With HSE06-D3(BJ)//r2SCAN+rVV10, we obtain for the etch step (*O)3Si(OCH3) + HF(g) + H2O(g) → (*O)3SiF + CH3OH(g) + H2O(g) (HF replacing OCH3, with H2O as the proton's relay) on single-silanol-terminated (101) surface of α-cristobalite SiO2 with a hydroxyl density of 4.9 nm⁻² (1.63 nm² cell) (remark: not checked against measurements) an E(slab with both reactants co-adsorbed) − E(slab) − ΣE(isolated molecules) of -1.37 eV, a ΣE(isolated products) − ΣE(isolated reactants) of -0.16 eV, a ΔE_r for the most favorable site identified (isolated reactants → isolated products) of -0.25 eV, a ΔE_rxn from isolated reactants to adsorbed products (before desorption) of -1.17 eV and a ΔE_des for removal of both gas-phase products of 1.01 eV.
With ωB97M-V//ωB97X-D3(BJ), we obtain for the gas-phase dissociation C5Me5H → C9H13 (SMILES CC1=C(C)C(C)=C(C)[CH]1) + CH3 (parent molecule: pentamethylcyclopentadiene) (remark: not checked against measurements) a D_0 of 2.87 eV.